Calculations on a PtAl4Ge(101) slab (P4/mmm, No. 123) (13.8 Å film) with PBEsol yield a density of states within about 0.2 eV of the Fermi level of 0.256 states/eV per atom. With r2SCAN+rVV10, we obtain for a CoNi3Cu2(110) slab (P4mm, No. 99) (3.5 Å film) a density of states within about 0.2 eV of the Fermi level of 0.919 states/eV per atom and a largest spin moment on one atom of 2.082 μB.